Calculated properties

We ran PBEsol on monoclinic CaO6V2 (C2/m, monoclinic) (+0.5% strain applied along the [001] axis) (remark: doubtful: two programs disagree under PBEsol) and found that its atomic volume is 15 A^3/atom.

We ran HSE06 on trigonal H2La2SSe (P-3m1, trigonal) and found that its calculated smallest direct gap is 3.016 eV.

When cubic BaBiNa (F-43m, cubic) is calculated with PBEsol+D3(BJ), the average electron effective mass is 0.16 mₑ.

We ran LDA on rhombohedral AgBa2Cu (R3m, rhombohedral) ((11-20) biaxial strain, ε = -2%) and found that its D(E) averaged from about 0.2 eV below to about 0.2 eV above E_F is 0.531 states/eV per atom, its average electron speed at the Fermi level is 4.436 10⁵ m/s, its ΔE vs. the undeformed cell is 3.339 meV atom⁻¹ and its average in-plane stress (σ_xx + σ_yy)/2 (tensile > 0) is -0.778 GPa.

When CuAgB2S2Se2 (C2) (+1.6% biaxial strain in the (010) plane) is calculated with WC, the calculated electronic band gap is 1.5 eV.

We ran HSE12 on SrMgPtGe2 (I-4m2) (+2.25% biaxial strain in the (001) plane) and found that its atomic volume is 21 A^3/atom.

We ran PBEsol on trigonal H6LiRuTl (P312, trigonal) and found that its elastic modulus C13 is 6.39 GPa, its elastic modulus C33 is 48.39 GPa, its elastic modulus C44 is 1.72 GPa and its ν_VRH is 0.389.

When LiTi2IO6 (R3) is calculated with SevenNet-0 (machine-learned potential), the atomic volume is 11 A^3/atom.

We ran PBEsol on FeSi-type AlPt and found that its atomic volume is 14 A^3/atom.

We ran HISS on Cr2CoAl3 (P4/mmm) (remark: not the ground state; doubtful: it relaxed to a cell whose proportions differ from the given one's by over 8%) and found that its bulk modulus B_0 is 111 GPa.

We ran PBEsol on orthorhombic ordered SrLaNa0.5Li0.5SSe2 (Amm2, orthorhombic) and found that its speed of sound (shear waves, polycrystal) is 1.985 km s⁻¹ and its Debye temperature (elastic) is 224.0 K.

When rhombohedral HNaSe (R-3m, rhombohedral) is calculated with PBEsol, the formation energy per atom is -0.6 eV per atom. When HNaSe (II, R-3m) is measured, the formation enthalpy is -27.8 kcal/mol.